Calculated properties

bare AlAs(110), neutral Cd atom on Al's site, 1.36 nm² cell | r²SCAN+rVV10 | mean Cd–host bond length ⟨d⟩ at a site in the outermost atomic layer 2.59 Å | mean Cd–host bond length with Cd one atomic layer below the topmost layer 2.65 Å | average bond length between Cd in the third atomic layer and its host neighbors 2.61 Å | mean Cd–host nearest-neighbor distance in the fourth atomic layer 2.60 Å | mean distance from cadmium in the sixth atomic layer to its bonded host neighbours 2.60 Å
hydroxylated monoclinic-phase HfO₂(001) at 7.6 bridging OH per nm², reaction O-H* + O-Zr(C5H5)(NMe2)2* → (O)2Zr(C5H5)(NMe2)* + HNMe2 (later ligand exchange; following O-H* + ZrCp(NMe2)3 → O-Zr(C5H5)(NMe2)2* + HNMe2; the grafted Zr is bonded to two O and one OH of the surface), 1.06 nm² cell | HSE06-D3(BJ)//r²SCAN+rVV10 | calculated gap between the highest occupied and lowest unoccupied levels of the unreacted thin slab (surface states included) 4.64 eV | highest occupied orbital energy E_HOMO of the unreacted slab (vacuum level at zero) -5.83 eV | energy of the slab's lowest unoccupied state relative to the vacuum level before reaction -1.19 eV | calculated thin-slab band gap with surface states for the product surface after any gaseous product has desorbed 4.36 eV | position of the slab's highest filled level on the vacuum scale following the reaction and release of any volatile product -5.97 eV | E_LUMO − E_vac of the slab after reaction, with any gaseous byproduct removed -1.62 eV
monoclinic ZnGaInO₄ [P2/m], V_O–V_O center, Ga and Zn ordered in rows, charge +1, spin 1/2, on the O site with 3 In and 1 Zn at a mean 2.12 Å and the O site with 3 In and 1 Zn at a mean 2.12 Å, about C2h symmetry, nucleus: O with 1 Ga at 1.95 Å and 3 In at 2.18 to 2.26 Å, 2.18 Å from the atom with the most spin, mean of 4 alike | HSE06 (remark: this charge is never the stable one) | ¹⁷O A_iso -21.1 MHz | anisotropic ¹⁷O hyperfine coupling constant b (A∥ = a + 2b) -4.60 MHz | electric quadrupole interaction constant eQV_zz/h of O-17 -1.65 MHz | nuclear quadrupole coupling asymmetry η 0.17 | net spin within the atom's Voronoi cell 0.026 electrons | site-projected net spin of s character (PAW sphere) 0.003 electrons
cubic ZrBaO₃ [Pm3̄m], cubic perovskite structure, in tension along [100], other stresses relaxed | PBEsol (remark: past the first instability in r2SCAN) | tensile stress (true) at 20% extension 21.9 GPa | tensile stress (true) at 22.5% extension 21.9 GPa | tensile stress (true) at 25% extension 21.8 GPa | tensile stress (true) at 27.5% extension 21.4 GPa
baddeleyite (ZrO₂), Mg_Zr–Ta_Zr center, charge 0, spin 1/2, about C1 symmetry, nucleus: O with 2 Zr at 2.02 Å and 1 Mg at 2.12 Å, 2.73 Å from the atom with the most spin | DD-PBE0 on HSE06 geometries (remark: this charge is never the stable one) | ¹⁷O A_iso -5.89 MHz | anisotropic ¹⁷O hyperfine coupling constant b (A∥ = a + 2b) -6.56 MHz | electric quadrupole interaction constant eQV_zz/h of O-17 1.10 MHz | net spin within the atom's Voronoi cell 0.037 electrons
InP (space group F-43m) doped with Ga to 1.2×10²¹ cm⁻³ (6.25% substitution of In), periodic array of neutral dopants, at the undoped r2SCAN+rVV10 lattice, no spin-orbit coupling | HSE06 on r²SCAN geometries (remark: this method missed its lab check) | calculated ΔEg on doping (host-like band edges) -0.037 eV
the reaction PtF6* + B* → PtF5* + BF* on Pt(111) | optB88-vdW//rev-vdW-DF2 (remark: the same calculation in rev-vdW-DF2 missed its lab check) | E_act vs. separately adsorbed reactants 0.37 eV
germanium (100) surface, initially bare with p(2×2) buckled dimers, with 0.8 × 10¹⁴ S atoms/cm² adsorbed, reaction 1/2 S2(g) → S(surface), 1.28 nm² cell | RPBE//r²SCAN+rVV10 (remark: r2SCAN+rVV10 missed its lab check on metals) | coverage-averaged reaction energy, 0 → this coverage -1.09 eV
amorphous-phase CaMgSi₂O₆, one He atom, at one cell's bottleneck, in a ring of 2 Mg, 3 Si and 5 O atoms, centred 1.86 Å from the nearest atom of the undisturbed glass, closest contact He to O 2.12 Å | r²SCAN+rVV10 (remark: a learned potential made the glass) | diffusion jump length λ 5.2 Å | maximum displacement of any glass atom between the initial and final states of the hop 0.2 Å | single-jump Ea from the less stable side (coarser settings) 0.87 eV | Em of that single hop from its lower-energy site (coarser settings) 0.96 eV
wurtzite GaN, Sc_Ga–V_Ga center, charge -1, spin 1, about Cs symmetry, nucleus: N with 3 Ga at 1.92 to 1.93 Å, with the most spin, mean of 2 alike | HSE06 | nitrogen-14 hyperfine interaction tensor eigenvalue closest to zero -0.46 MHz | intermediate-magnitude principal value of the ¹⁴N hyperfine tensor -0.62 MHz | largest-magnitude principal value of the ¹⁴N hyperfine tensor 57.2 MHz | part of the ¹⁴N hyperfine constant a_iso due to core-electron spin polarization -19.6 MHz
(001)Si/Si₄O₅N₂ structure, Si atom (bonded to 2 O at 1.62 to 1.67 Å and 1 N at 1.75 Å; 1.4 Å from the defect's centre; 3.4 Å into the amorphous Si4O5N2 from the interface) at an O vacancy (charge 0; 4.7 Å into the amorphous Si4O5N2 from the interface) in a stack | HSE06 ΔSCF (remark: atoms' shifts narrowly missed their lab check; one small model of the interface; the frozen core made Si's shifts 12% too large in test molecules) | XPS binding-energy shift of Si 2p from the same atom's defect-free value -0.80 eV
bare Mo(110) surface, band of the antisymmetric C-H stretch of CH3 bonded to N (2 modes per cell) at the reacting site after the step NMe2* → MeN=CH2* + H* (earlier: NMe2 is adsorbed alone), 1.1 nm² cell | PBEsol (remark: not checked against measurements; the product may have lower forms) | IR intensity per cell with the field normal to the surface 3.8 km/mol
unpassivated TiN(100) surface, etch step *NH2 + *NH → *N + NH3(g) (NH3 forming from NH2 and a neighbouring NH; once the site has reacted with 3 HBr), 1.16 nm² cell | r²SCAN+rVV10 (remark: the reference surface relaxed to a lower form; the saddle covers only a later part of the step) | interatomic N-H distance in the activated complex (bond made by the reaction) 1.52 Å | interatomic N-H distance in the activated complex (bond cleaved by the reaction) 1.16 Å | r‡(N-Ti), shorter of two cleaved bonds 2.06 Å | N-Ti interatomic distance at the saddle point, longer of two bonds the reaction breaks 3.84 Å | lower limit of the imaginary vibrational frequency at the transition state 645 1/cm
a-Ga-Zn-O (cation ratio Ga:Zn = 5:1), Ga atom (neighbours O at 1.85, 1.85, 1.86 and 1.92 Å; nearest metal Ga at 2.81 Å; 1.89 Å from the defect) at an O vacancy (charge +2; the missing O was bonded to 3 Ga; nearest metals Ga at 1.9 Å, Ga at 2.6 Å, Ga at 2.8 Å, Ga at 3.0 Å and Ga at 3.0 Å) | LAK on r²SCAN geometries (remark: such values missed their lab check; a learned potential made the glass; includes a lasting rearrangement of the glass) | ⁷¹Ga C_Q 23.1 MHz | asymmetry parameter of the nuclear quadrupole interaction 0.70
diamond cubic Si, Cuᵢ defect, charge 0, spin 1/2, about Td symmetry, nucleus: Si with 4 Si at 2.35 to 2.36 Å, 9.73 Å from the atom with the most spin, mean of 12 alike | r²SCAN on HSE06 geometries (remark: probably depends on the cell's size) | net spin within the atom's Voronoi cell 0.005 electrons
V_OH defect (one H inside an O vacancy) in a-In-Sn-Zn-O with In:Sn:Zn = 1:1:1, mean over sites | HSE06 (relaxed in HSE06) + transition-state theory with r²SCAN prefactors (remark: a learned potential made the glass; not checked against measurements; in r2SCAN it would probably ionise first at some sites) | log10(rate/s⁻¹) at T = 100 °C, hydroxyl formation from H bound to metal, lowest-barrier hop, defect charge +1 -1.6 | log10(rate/s⁻¹) at T = 250 °C, hydroxyl formation from H bound to metal, lowest-barrier hop, defect charge +1 2.6 | log10(rate/s⁻¹) at T = 400 °C, hydroxyl formation from H bound to metal, lowest-barrier hop, defect charge +1 5.1